Q: What does a photodiode's simulation (drift-diffusion, with HSE06's gap and AMSET on r2SCAN's bands) give for PdPt2P6 [Pbca, No. 61]?
A: The photodiode bandwidth is 58.58 GHz, the bandwidth-efficiency product is 58.58 GHz, the saturation current density is 8328.4 A/cm² and the quantum efficiency at 630 nm is 100 %.

Task: estimate the r2SCAN+U result for BiCuO2 [Pbca].
Answer: shear modulus 21 GPa and Young's modulus 53 GPa

Q: What does r2SCAN+rVV10 give for In3Se [R-3m, No. 166]?
A: The ratio of the second-greatest to the greatest of the three principal plasma energies is 1, the share of sunlight that a flat surface absorbs is 33 %, the transmittance of daylight through a film 200 nm thick is 0.00 %, the plasmonic quality −ε1/ε2 at 555 nm is 0.38, the reflectance at 555 nm is 65 % and the contrast of the reflectance between polarisations at 555 nm is 0 points.

Task: estimate the DFT (r2SCAN) result for BaZn2As2 [P-3m1, No. 164] (temperature: 300).
Answer: lattice thermal conductivity along c at 300 K by the Boltzmann equation in r2SCAN 2.95 W/(m K)

Task: estimate the DFT (r2SCAN) result for MgZr3N [Pm-3m, No. 221].
Answer: formation energy -0.80 eV/atom

Q: What does HSE06+D3 give for LiAgInAlSe4 [I-4, No. 82]?
A: The volume is 24.2 Å³/atom.

Task: estimate the Boltzmann equation in PET-MAD, on a structure that the potential relaxed and DFT didn't result for MgPtO3 [R3c, No. 161] (temperature: 300).
Answer: share of the lattice thermal conductivity that is tunnelling between modes at 300 K by the Boltzmann equation in a learned potential 0.64 %, share of the heat-carrying phonons' scattering that is by four-phonon collisions at 300 K by the Boltzmann equation in a learned potential 3.4 %, free path beyond which half of the heat is carried at 300 K by the Boltzmann equation in a learned potential 149.0 nm, lattice thermal conductivity along a at 300 K by the Boltzmann equation in a learned potential 37.49 W/(m K), lattice thermal conductivity along b at 300 K by the Boltzmann equation in a learned potential 37.49 W/(m K) and lattice thermal conductivity along c at 300 K by the Boltzmann equation in a learned potential 45.05 W/(m K)

Q: What does DFT (r2SCAN) give for LiSiB3 [R-3m]?
A: The depth of absorption at 30.4 nm by TDDFT is 123.2 nm, the depth of absorption at 58.4 nm by TDDFT is 22.6 nm, the reflectance at 30.4 nm by TDDFT is 0.33 % and the reflectance at 58.4 nm by TDDFT is 9 %.

Task: estimate the DFT (r2SCAN) result for In [P6_3/mmc, No. 194].
Answer: density 7.25 g/cm³, energy above competing phases 4 meV/atom, cohesive energy 2.39 eV/atom and states at Fermi level 0.39 per eV per atom
As measured, In (I4/mmm) has a cohesive energy of 2.6 eV per atom. As measured, In (distorted ccp, I4/mmm) has a density of 7.31 g/cm³.

Q: What does hybrid DFT (HSE06) give for GeSi [P63mc]?
A: The calculated least direct gap is 1.29 eV, the calculated band gap with spin-orbit coupling is 1.00 eV, the density is 3.91 g/cm³ and the energy above competing phases is 24 meV/atom.
When Si0.5Ge0.5 (alloy, amorphous) is measured, the optical gap is 1.43 eV (film, hydrogenated a-Si,Ge:H, about 50 at.% Ge, magnetron sputtered, Tauc plot).

Q: What does hybrid DFT (HSE06) give for NaCaTmS3 [C2/m, No. 12] (remark: 4f levels left out)?
A: The calculated least direct gap is 3.82 eV and the calculated band gap with spin-orbit coupling is 3.23 eV.

Task: estimate the DFT (r2SCAN) result for V5O4S [P6_3/mmc, No. 194].
Answer: volume 10.8 Å³/atom